Calculated properties

WC predicts that Al$_9$Sc$_2$Zr (space group P-3m1) has a density of states within about 0.4 eV of the Fermi energy of 0.345 states/eV per atom.